Computed values

[harmonic transition-state theory on RPBE//rev-vdW-DF2] (CH3)2NNH2(a) → N(CH3)2(a) + NH2(a) on Ir(111) precovered with 2.9 × 10¹⁴ PF3/cm², surface cell area 1.03 nm² (remark: may be too fast, as any rise to the separated fragments isn't counted): log10 k_fwd (s⁻¹) at 200 °C = 11.2, log10 k_fwd (s⁻¹) at 300 °C = 11.6, log10 k_fwd (s⁻¹) at 400 °C = 11.8
[harmonic transition-state theory on optB88-vdW//rev-vdW-DF2] AlH(CH3)2* → AlH(CH3)* + CH3* on Al-terminated RuAl(100) with 6.5 CH3 nm⁻² preadsorbed, surface cell area 1.07 nm² (remark: the same calculation in rev-vdW-DF2 missed its lab check on clean surfaces' barriers; the layer rearranges into a higher form than its reference, and a lower one may exist): log10 k_fwd (s⁻¹) at 200 °C = 2.7, log10 k_fwd (s⁻¹) at 300 °C = 4.6, log10 k_fwd (s⁻¹) at 400 °C = 5.9, base-10 logarithm of the per-site reverse rate constant in s⁻¹ at 300 °C and unit coverages = 8.0, log10 γ (reaction probability per gas-phase collision with the surface, no blocking by the layer, 300 °C) = -5.5
[harmonic transition-state theory on rev-vdW-DF2] the reaction cyclo[C(CH2CH3)(SiI2)CHCHCHCH]* → cyclo[C(CH2CH3)(SiI)CHCHCHCH]* + I* on Ni/Si-terminated NiSi(010) (axes b < a < c) (remark: this method missed its lab check on barriers): log10 k_fwd (s⁻¹) at 200 °C = 9.7, log10 k_fwd (s⁻¹) at 300 °C = 10.2, log10 k_fwd (s⁻¹) at 400 °C = 10.5, base-10 logarithm of the per-site reverse rate constant in s⁻¹ at 300 °C and unit coverages = 7.1
[harmonic transition-state theory on rev-vdW-DF2] Rh(C2H4)2* dissociation into Rh(C2H4)* and C2H4* on Rh(100) (remark: this method missed its lab check on barriers): log10 k_fwd (s⁻¹) at 200 °C = 10.6, log10 k_fwd (s⁻¹) at 300 °C = 11.1, log10 k_fwd (s⁻¹) at 400 °C = 11.4, base-10 logarithm of the per-site reverse rate constant in s⁻¹ at 300 °C and unit coverages = 10.5
[harmonic transition-state theory on RPBE//rev-vdW-DF2] dissociation of adsorbed SiH3CH3 into adsorbed SiH2CH3 and H on F-covered, Si-terminated tetragonal WSi2(112) (16.9 F nm⁻²), surface cell area 1.24 nm² (remark: the surface itself rearranges; the layer rearranges into a lower form than its reference; the layer has a lower arrangement that the search missed; counts from the reactant's rearranged layer; the top may be too high, as its layer is in a higher form than the reactant's; may include a further rebuilding of the surface; the reactant is unbound in this method, so this means little): log10 k_fwd (s⁻¹) at 200 °C = -13.7, log10 k_fwd (s⁻¹) at 300 °C = -9.3, log10 k_fwd (s⁻¹) at 400 °C = -6.3
[harmonic transition-state theory on RPBE//rev-vdW-DF2] the reaction SiH2Cl2* → SiH2Cl* + Cl* on Si-terminated Mo3Si(110) precovered with 3.7 N(CH3)2 per nm², 1.35 nm² cell (remark: the layer rearranges into a higher form than its reference, and a lower one may exist; the search may have missed a lower arrangement of the layer): log10 k_fwd (s⁻¹) at 200 °C = 4.6, log10 k_fwd (s⁻¹) at 300 °C = 6.0, log10 k_fwd (s⁻¹) at 400 °C = 7.0, base-10 logarithm of the per-site reverse rate constant in s⁻¹ at 300 °C and unit coverages = 10.1, log10 γ (reaction probability per gas-phase collision with the surface, no blocking by the layer, 300 °C) = -9.6
[harmonic transition-state theory on optB88-vdW//rev-vdW-DF2] the reaction Mo((CH3)3CN)2(N(CH3)2)2* → Mo((CH3)3CN)(N(CH3)2)2* + (CH3)3CN* on Mo(110) precovered with 5.7 CH3 per nm², 1.75 nm² cell (remark: the same calculation in rev-vdW-DF2 missed its lab check on clean surfaces' barriers; getting through the layer probably has a higher barrier; may be too fast, as any rise to the separated fragments isn't counted): log10 k_fwd (s⁻¹) at 200 °C = -2.5, log10 k_fwd (s⁻¹) at 300 °C = -1.0, log10 k_fwd (s⁻¹) at 400 °C = 0.0, log10 γ (reaction probability per gas-phase collision with the surface, no blocking by the layer, 300 °C) = -10.6
[harmonic transition-state theory on optB88-vdW//rev-vdW-DF2] reaction Mo(NH3)Cp2* → MoCp2* + NH3* on Mo/N-terminated β-Mo2N(001) (remark: the same calculation in rev-vdW-DF2 missed its lab check on barriers; an adsorbate's ring lies on the surface, and has nearly left its metal; the barrier may be far too high, as the path may not begin at the reactant's lowest pose): log10 k_fwd (s⁻¹) at 200 °C = 6.7, log10 k_fwd (s⁻¹) at 300 °C = 7.8, log10 k_fwd (s⁻¹) at 400 °C = 8.5
[harmonic transition-state theory on RPBE//rev-vdW-DF2] cleavage of AlClI2* into AlI2* + Cl* on a D0₂₃ ZrAl3(110) slab terminated by Al: log10 k_fwd (s⁻¹) at 200 °C = 11.8, log10 k_fwd (s⁻¹) at 300 °C = 12.0, log10 k_fwd (s⁻¹) at 400 °C = 12.1, base-10 logarithm of the per-site reverse rate constant in s⁻¹ at 300 °C and unit coverages = 10.2, common logarithm of the reaction probability per molecule striking the surface from the gas at 300 °C = 0.0
[harmonic transition-state theory on rev-vdW-DF2] HI* → H* + I* on C2H5-precovered Ru(0001) (5.9 C2H5/nm²), surface cell area 1.02 nm² (remark: this method missed its lab check on clean surfaces' barriers; the barrier may be too low, as DFT didn't follow the whole path): log10 k_fwd (s⁻¹) at 200 °C = 11.9, log10 k_fwd (s⁻¹) at 300 °C = 11.9, log10 k_fwd (s⁻¹) at 400 °C = 11.8, base-10 logarithm of the per-site reverse rate constant in s⁻¹ at 300 °C and unit coverages = -5.4, log10 γ (reaction probability per gas-phase collision with the surface, no blocking by the layer, 300 °C) = -1.0
[harmonic transition-state theory on rev-vdW-DF2] the reaction Ni(Me-amd)* → Ni* + Me-amd* on Al-terminated NiAl(100), Me-amd: N,N'-dimethylacetamidinate (remark: this method missed its lab check on barriers; an earlier saddle may be higher): log10 k_fwd (s⁻¹) at 200 °C = 7.6, log10 k_fwd (s⁻¹) at 300 °C = 8.6, log10 k_fwd (s⁻¹) at 400 °C = 9.3, base-10 logarithm of the per-site reverse rate constant in s⁻¹ at 300 °C and unit coverages = 6.3
[harmonic transition-state theory on RPBE//rev-vdW-DF2] the reaction SiH3Cl* → SiH2Cl* + H* on Si-terminated tetragonal MoSi2(112) precovered with 3.6 (Cp) per nm², 1.65 nm² cell (remark: the layer rearranges into a higher form than its reference, and a lower one may exist; the search may have missed a lower arrangement of the layer; the reactant is unbound in this method, so this means little): log10 k_fwd (s⁻¹) at 200 °C = -2.4, log10 k_fwd (s⁻¹) at 300 °C = 0.0, log10 k_fwd (s⁻¹) at 400 °C = 1.8
[harmonic transition-state theory on r2SCAN+rVV10//rev-vdW-DF2] reaction Si2H6* + Cl* -> SiH3SiH2* + HCl* on silicon-terminated NbSi2(10-12) precovered with 9.1 Cl/nm², surface cell area 1.53 nm² (remark: the same calculation in rev-vdW-DF2 missed its lab check on clean surfaces' barriers; the surface itself rearranges; the layer rearranges into a lower form than its reference; an adsorbed state may be short-lived; it may split as it lands; the layer rearranges into a higher form than its reference, and a lower one may exist; the layer has a lower arrangement that the search missed; the barrier may be too high, as the path starts above the reactants' lowest state; the search may have missed a lower arrangement of the layer; may include a further rebuilding of the surface): common logarithm of the rate constant of the forward reaction in s⁻¹ per site, at 200 °C and unit coverages = -13.5, common logarithm of the rate constant of the forward reaction in s⁻¹ per site, at 300 °C and unit coverages = -9.1, common logarithm of the rate constant of the forward reaction in s⁻¹ per site, at 400 °C and unit coverages = -6.0
[harmonic transition-state theory on RPBE//rev-vdW-DF2] elementary step Al(CH3)2Cl(ads) + CuI(ads) → Al(CH3)2ClI(ads) + Cu(ads) on η2-CuAl(001) (Al/Cu termination, axes b < c < a) (remark: no saddle was found on the path; further bonds break past the saddle): common logarithm of the rate constant of the forward reaction in s⁻¹ per site, at 200 °C and unit coverages = 3.0, common logarithm of the rate constant of the forward reaction in s⁻¹ per site, at 300 °C and unit coverages = 5.0, common logarithm of the rate constant of the forward reaction in s⁻¹ per site, at 400 °C and unit coverages = 6.5, base-10 logarithm of the per-site reverse rate constant in s⁻¹ at 300 °C and unit coverages = 9.6
[harmonic transition-state theory on optB88-vdW//rev-vdW-DF2] decomposition of SiBrI* to SiBr* and I* on the Sc/Si-terminated (010) surface of ScSi indexed with c < a < b (remark: the same calculation in rev-vdW-DF2 missed its lab check on barriers; no saddle was found on the path; further bonds break past the saddle): log10 k_fwd (s⁻¹) at 200 °C = 11.5, log10 k_fwd (s⁻¹) at 300 °C = 11.8, log10 k_fwd (s⁻¹) at 400 °C = 12.1
[harmonic transition-state theory on r2SCAN+rVV10//rev-vdW-DF2] *CH3CH(CH3)O → *CH3CHCH3 + *O on the N/Ti-terminated TiN(100) facet (remark: the same calculation in rev-vdW-DF2 missed its lab check on barriers): log10 k_fwd (s⁻¹) at 200 °C = -3.4, log10 k_fwd (s⁻¹) at 300 °C = -0.3, log10 k_fwd (s⁻¹) at 400 °C = 2.0, base-10 logarithm of the per-site reverse rate constant in s⁻¹ at 300 °C and unit coverages = 0.4